Calculated properties

1. LuGaO3 (space group P63cm): r²SCAN E_form -2.99 eV atom⁻¹
2. Al2BP3O12 (space group P63/m), (10-12) surface: r²SCAN γ_surf 1.07 J m-2
3. Sc4Ir7Si6 (space group Im-3m): r²SCAN, from the Fermi surface average unscreened plasma frequency 2.65 eV
4. Co2Ni4Cu (space group R-3m), gap: HSE06, wavelength: 365, period: 100, width: 30, height: 150: PBEsol, with independent particles index of refraction of the film at 365 nm 1.42, extinction coefficient k of the film at 365 nm 3.16
5. AcN (space group P63mc): AMSET without the carriers' screening of phonons (r²SCAN's bands fitted to HSE06's, with spin-orbit coupling) μp at 600 K from AMSET 7 cm²/Vs, p-type PF_max (AMSET, 600 K) 7.3 μW/(cm K²), Seebeck coefficient calculated with AMSET at 600 K and a hole concentration of 10¹⁹ cm⁻³ 439 μV K⁻¹, peak p-type ZT at 600 K with an assumed lattice thermal conductivity 0.34, AMSET hole mobility along the second-best axis at 600 K 6 cm²/Vs, inverse hole lifetime due to polar phonons in the impurity-free crystal at 600 K 187.1 per ps
6. Cu2BeSiS4 (space group I-42m), (102) slab: r²SCAN γ_surf 0.59 J m-2
7. AlTa2O6 (space group Cmmm): r²SCANh (remark: without LO-TO splitting) highest optical phonon frequency at Γ 873 cm⁻¹
8. Hf6C5 (space group C2/m): r²SCAN calculated density 12.51 g/cc, formation energy ΔEcp relative to the most competing phases -14 meV/atom, cohesive energy 7.97 eV atom⁻¹, N(EF) 0.21 per eV per atom
9. Dy2Ni2In (space group P4/mbm): r²SCAN+rVV10 calculated density 9.61 g/cc, formation energy ΔEcp relative to the most competing phases 25 meV/atom, N(EF) 0.58 per eV per atom
10. HgBe2Se3 (space group Cc): derived from AMSET without the carriers' screening of phonons (r²SCAN's bands fitted to HSE06's, with spin-orbit coupling), and from the phonons' Boltzmann equation (r²SCAN) peak p-type ZT at 900 K with the lattice thermal conductivity scaled from 300 K 0.567
11. Ba4Hf3O10 (space group I4/mmm): Boltzmann equation in r²SCAN r2SCAN BTE coherent share of κ_lat at 300 K 10.92 %, r2SCAN anisotropy ratio (max/min) of the lattice thermal conductivity κL at 300 K 1.89, minimum over directions of the r2SCAN lattice thermal conductivity (LTC) at 300 K 2.83 W m-1 K-1, mean relative phonon linewidth at 300 K (r2SCAN) 2.6 %, directionally averaged lattice thermal conductivity κL at 300 K from the r2SCAN phonon BTE 4.51 W m-1 K-1
12. Si2ON2 (space group Cmc21): GGA-PBEsol net magnetization 0.00 Bohr magnetons per atom
13. Sr3Al2P4 (space group C2/c): HSE calculated direct band gap 1.95 eV
14. Y4NiAu3 (space group Amm2): r²SCAN calculated density 9.11 g/cc, formation energy ΔEcp relative to the most competing phases 10 meV/atom, cohesive energy 4.73 eV atom⁻¹, N(EF) 0.68 per eV per atom
15. Ni2AuTeO6 (space group P1): HSE (remark: without scattering by spins) BTE-calculated a-axis lattice thermal conductivity κL at T = 300 K at the HSE06 level 6.72 W m-1 K-1, HSE06 phonon thermal conductivity in the b direction at 300 K from Boltzmann transport theory 5.41 W m-1 K-1, BTE-predicted c-direction phonon thermal conductivity κph at 300 K in HSE06 6.03 W m-1 K-1, directionally averaged lattice thermal conductivity κL of the isotopically pure crystal at 300 K from the HSE06 phonon BTE 5.72 W m-1 K-1, κL along the highest-κL direction (BTE, HSE06, 300 K) 6.93 W m-1 K-1
16. Sr4GaSn3 (space group Pmm2): r²SCAN shear modulus μ 25 GPa, modulus of elasticity 62 GPa
17. Ta7Fe6 (space group R-3m): r²SCAN calculated density 13.80 g/cc, formation energy ΔEcp relative to the most competing phases -6 meV/atom, cohesive energy 6.53 eV atom⁻¹, N(EF) 0.72 per eV per atom
18. Ba3Nb2S7 (space group I4/mmm): r²SCAN with the coupling to phonons Sommerfeld coefficient γ (r2SCAN, SOC-corrected where applicable) 8.12 mJ/(mol K²)
19. ZnInAsTe (space group R3m), temperature: 300, mass of: Te, mass: 79.0: Boltzmann equation in r²SCAN+rVV10, with Te's mass set to 79 κl,avg (300 K, BTE, r2SCAN, mass of one element modified) 13.17 W m-1 K-1, largest principal value of the r2SCAN BTE lattice thermal conductivity tensor at 300 K with the mass of one element artificially altered 14.12 W m-1 K-1, smallest principal component of the lattice thermal conductivity tensor at 300 K from the Boltzmann transport equation with r²SCAN and a modified mass for one element 11.26 W m-1 K-1, lattice thermal conductivity anisotropy κ_max/κ_min at 300 K with one element's mass changed (BTE, r2SCAN) 1.25, isotopically pure average lattice thermal conductivity at 300 K (r2SCAN, BTE, one element's mass changed) 13.37 W m-1 K-1, average phonon linewidth-to-frequency ratio at 300 K from the r2SCAN Boltzmann transport equation with the mass of one element modified 1.30 %
20. Zn2SiSe4 (space group I-4): r²SCAN E_form -0.69 eV atom⁻¹
21. Mg2Cd5In5 (space group C2/m): r²SCAN average volume per atom 23.1 Å^3/atom
22. CaBiO3 (space group P21/c): r²SCAN high-frequency dielectric constant ε∞ (r2SCAN) 6.30
23. ordered Mg0.25Zn0.75O (space group Pmn21), (010) slab: r²SCAN γ_surf 1.14 J m-2
24. Ba2ScSbO6 (space group Fm-3m), (110) surface: r²SCAN γ_surf 1.46 J m-2
25. KBa2Nb3O9 (space group P-3m1): r²SCAN, for the best-conducting or the mean polarisation lowest plasmon energy (best-conducting or mean polarization) 1.94 eV
26. Co3Ni (space group P63/mmc): GGA-PBEsol mean current spin polarization ⟨P⟩ (e-ph scattering only) 90 %, max. current spin polarization P_max over all directions (e–ph scattering only) 91 %, abs(mean current spin polarization), e–ph scattering only 90 %, phonon contribution to the resistivity at T = 300 K along the best-conducting axis 2.03 μΩ·cm
27. Ca3Nb6O11 (space group P-3m1): r²SCAN+rVV10 average volume per atom 13.1 Å^3/atom
28. RuTaO4 (space group Cmmm): r²SCAN (remark: the magnetic order is undecided) highest magnetic moment on any atom 0.67 μ_B, spontaneous magnetization 0.18 T, magnitude of the spin polarisation P at the Fermi energy 80 %, FM stabilisation energy against the most favourable competing order 1 meV per magnetic atom
29. PtSnTe (space group P213): HSE calculated Eg 0.25 eV
30. LuYO2(O2) (space group Cm), gap: HSE06, wavelength: 589, thickness: 500: r²SCAN with independent particles and HSE06's gap, at 589 nm refractive index at 589 nm (for photon energies below the direct gap) 1.94, birefringence at 589 nm (if below the direct band gap) 0.130
31. c-BP: time-dependent r²SCAN main EELS peak energy (TDDFT) 22.4 eV
32. Y2Ge2O7 (space group P21/m): HSE calculated Eg 5.62 eV